Calculations on orthorhombic CaIn2Se4 (space group Cccm, no. 66) with r²SCAN+rVV10 yield a volume of 27.4 Å³/atom.